DFT results

WC predicts that N substituting for O (site 1 of 3) in Ga₂O₄Sn [Ama2] (1 out of 24) has a net spin moment of the cell of 1 μB and a largest spin moment on one atom of 0.344 μB.
DFT-PBEsol gives a neutral vacant Ga site (next to 3 As and 1 P) in AlAs₃Ga₃P [P3m1] (periodic cell with 32 atoms) (remark: doubtful: the moment doesn't fit the electron count, so bands are partly filled on this k-mesh) a net spin moment of the cell of 0.886 μB and a largest spin moment on one atom of 0.241 μB.
r2SCAN-L gives Ca substituting for Nb in LiNbO2 [P63/mmc] (1 in 8) (remark: doubtful: the moment doesn't fit the electron count, so bands are partly filled on this k-mesh) a net spin moment of the cell of 2.894 μB and a largest spin moment on one atom of 0.566 μB.
r2SCAN+rVV10 gives a neutral Sc-on-Cu antisite in Ba₃Cu₂O₅S₂Sc₂ [I4/mmm] (periodic cell with 28 atoms) (remark: doubtful: the moment doesn't fit the electron count, so bands are partly filled on this k-mesh) a net spin moment of the cell of 0.632 μB and a largest spin moment on one atom of 0.328 μB.
LDA+U gives a neutral K vacancy in K2NaCoN6O12 [Fm-3] (44-atom cell) a net spin moment of the cell of 0.997 μB and a largest spin moment on one atom of 0.039 μB.
r2SCAN+D3(BJ) gives a neutral vacant O site (3-fold site) in BaO₈S₂V [R3̄] (periodic cell with 36 atoms) a net spin moment of the cell of 9 μB and a largest spin moment on one atom of 2.419 μB.
DFT-r2SCAN predicts that Ge substituting for S (site 4 of 5) in ZnS [Cm] (1 in 20) (remark: doubtful) has a net spin moment of the cell of 0.222 μB and a largest spin moment on one atom of 0.054 μB.
DFT-PBEsol gives Sc substituting for Ca in CaF₄Pd [I4/mcm] (1 out of 4) (remark: doubtful: the moment doesn't fit the electron count, so bands are partly filled on this k-mesh) a net spin moment of the cell of 0.875 μB and a largest spin moment on one atom of 0.202 μB.